beta-GaSe [P6_3/mmc], freestanding sheet, 1-layer-thick film by PET-OMAD-S+D3(BJ) (machine-learned potential) => cleavage energy 0.48 J/m²
α-PbO2-type SnO2 [Pbcn], (001) surface, 7.9 Å film by PBEsol => ionization energy 7.29 eV; vs measured: SnO2 (P42/mnm): ionisation energy = 8.6 eV
dhcp Cu by LDA (VWN) => density of states within about 0.2 eV of the Fermi level 0.306 states/eV per atom, mean Fermi velocity 9.815 10⁵ m/s
InGaSb2 [P3m1] by PW91 (remark: doubtful: it includes the strain energy of another functional's geometry) => formation energy -0.10 eV per atom
W2SSe3 [C2/m], sheet, 2 layers by r2SCAN+D3(BJ) => electron effective mass 0.42 electron masses
Li3AlGa2S6 [C2], sheet, 3 layers by HSE06@PBE => calculated band gap 3.05 eV
TiSi2-type TiGe2, (0 0 1) surface, 11.0 Å thick by r2SCAN => calculated band gap 0.00 eV; vs measured: bulk TiGe2 (Fddd): band gap = 0 eV (metallic, no gap)
beta-Sn by r2SCAN => density of states within about 0.4 eV of the Fermi level 0.433 states/eV per atom
SnSiO4 [C222_1], neutral silicon monovacancy, 24-atom simulation cell, with respect to the elemental phases by PET-OMat-S (machine-learned potential) => formation energy 14.17 eV
SnSSe [P1], gallium-for-tin substitution (next to 5 S and 1 Se), 1 out of 8 by PBE+D3(BJ) => substitution energy 0.65 eV
In2GaAlN4 [R3m], (11-20) surface, 6.7 Å thick by PBE => calculated band gap 0.93 eV
CuS2 [Pa-3] by r2SCAN+rVV10 => density of states within about 0.4 eV of the Fermi level 0.464 states/eV per atom
SnS2 [I-42d] by AM05 => calculated widest gap near the Fermi level 2.047 eV, calculated gap between filled and empty levels 2.047 eV; vs measured: SnS2 (hexagonal, P-3m1): band gap = 2.3 eV
MnAl2O4 spinel [Fd-3m], neutral manganese monovacancy, supercell size: 56 atoms by LAK (remark: doubtful: the moment doesn't fit the electron count, so bands are partly filled on this k-mesh) => net spin moment of the cell 5.106 μB, largest spin moment on one atom 4.301 μB
Sb4SeTe5 [C2/m] by PET-OMat-S (machine-learned potential) (remark: doubtful: it relaxed to a cell whose proportions differ from the given one's by over 8%) => formation energy -0.16 eV per atom
Cu2InAlO4 [P-3m1], neutral copper on the indium site, supercell size: 32 atoms by PBE (remark: doubtful: the moment doesn't fit the electron count, so bands are partly filled on this k-mesh) => net spin moment of the cell 1.677 μB, largest spin moment on one atom 0.714 μB
TaSiC2 [R3m], phosphorus-for-carbon substitution (next to 3 Si and 1 Ta), 1 out of 14 by PBE => density of states within about 0.4 eV of the Fermi level 0.323 states/eV per atom
Na2TiO3 [C2/c] by MACE-MPA-0 (machine-learned potential) => formation energy -2.54 eV per atom; vs measured: Na2TiO3 (cubic, Fm-3m): formation enthalpy = -1552.7 kJ/mol (298 K)
Hf3CN2 [C2/m] by PBEsol => density of states within about 0.4 eV of the Fermi level 0.241 states/eV per atom
Sc2Cd2InGaC4 [I-42m] by PBE => hole mass (harmonic mean over directions) 0.980 m_e, highest zone-centre vibration of the computed cell 507.0 cm⁻¹
spinel CoGa2O4 by PBEsol => largest spin moment on one atom 2.445 μB
In2GaAs3 [I-4m2], (1 0 0) surface, 8.4 Å thick by PBE => electron affinity 3.98 eV
Heusler MnNi2Sn [Fm-3m], (1 1 0) surface, 6.3 Å thick by PBE => density of states within about 0.2 eV of the Fermi level 0.571 states/eV per atom, spin polarisation near the Fermi level -13.35 %, largest spin moment on one atom 4.189 μB
delafossite PdCoO2 [R-3m], (11-20) surface, 7.2 Å thick by PBE => density of states within about 0.2 eV of the Fermi level 0.571 states/eV per atom